Calculated properties

With optB86b-vdW on r²SCAN geometries, we obtain for Ti dissolved in nickel monoaluminide (space group Pm-3m) (chemical potentials bounded by the elemental phases or spontaneous vacancy formation, competing compounds not considered) (remark: the same calculation in r2SCAN missed its lab check; this route is in doubt) an equilibrium activation energy for diffusion by the Ni vacancy mechanism, relative to its most stable site (Ni-rich limit) of 6.28 eV, an equilibrium activation energy Q for diffusion via Al vacancies in the Ni-rich limit, measured from its lowest-energy site of 2.50 eV, an equilibrium activation energy Q for diffusion via Ni vacancies in the Al-rich limit, measured from its lowest-energy site of 3.09 eV and an equilibrium activation energy for diffusion by the Al vacancy mechanism, relative to its most stable site (Al-rich limit) of 3.57 eV.